Computed values

formula & case & functional & remark & vertical trap level above E$_{V}$ of GaN, charge state +1 → 0 [eV] & relaxation energy after the vertical transition from charge +1 to 0 [eV] & vertical trap level above E$_{V}$ of GaN, charge state 0 → +1 [eV] & relaxation energy after the vertical transition from charge 0 to +1 [eV] & mass-weighted displacement ΔQ between charge states +1 and 0 [amu^½ Å] \\
\hline
Ga vacancy near the interface of coherently strained Al$_{0.5}$Ga$_{0.5}$N on GaN(0001) & Al$_{0.5}$Ga$_{0.5}$N side of interface 2, which is the N-polar (000$\bar{1}$) face of GaN, 1.0 Å in, 4 N nearest neighbours & HSE06 & one site in one model; a metastable level; a broken-symmetry spin state; this method missed its lab check & 0.99 & 0.37 & 0.24 & 0.37 & 1.3 \\